Compound & Space group & System & expt. & Theory & Remark & Highest zone-center phonon [cm-1] \\
\hline
In3Ga2P4Sb & R3m & -0.8% biaxial strain in the (0001) plane & - & PET-OMAD-S (machine-learned potential) & without LO-TO splitting & 350 \\
ordered Mg0.5Zn0.5O & P-3m1 & +0.5% uniaxial strain along [0001] & - & PBEsol & without LO-TO splitting & 644 \\
rock-salt lead monoselenide & - & +1% biaxial strain in the (110) plane & unstrained PbSe (rock-salt, Fm-3m): zone-centre TO phonon 5.5 meV & rVV10 & without LO-TO splitting & 43 \\
W3Sn intermetallic & Pm-3n & - & - & HSE06 & without LO-TO splitting & 225 \\
CuGaSeTe & Cc & - & - & r2SCAN & without LO-TO splitting & 233 \\
AtI3 & Cmc21 & - & - & rev-vdW-DF2 & without LO-TO splitting & 131 \\
indium aluminum gallium nitride (InAl3Ga2N6) & Cm & -3% biaxial strain in the (001) plane & - & PBEsol & without LO-TO splitting & 786 \\
LaPt3Al2 intermetallic & P6/mmm & +4.5% shear strain between [0001] and [11-20] & - & HSE06 & without LO-TO splitting & 379 \\
PbGe2SeTe2 & P3m1 & - & - & r2SCAN+rVV10 & without LO-TO splitting & 179 \\
NiSi2 (nickel disilicide) & Fm-3m & +2.25% biaxial strain in the (110) plane & - & MACE-MPA-0 (machine-learned potential) & without LO-TO splitting & 277 \\
zirconium oxide (Zr2O) & P-3m1 & - & - & r2SCAN & without LO-TO splitting & 407 \\
TiPtPd2 & Cmcm & - & - & EAM (force field) & without LO-TO splitting & 259 \\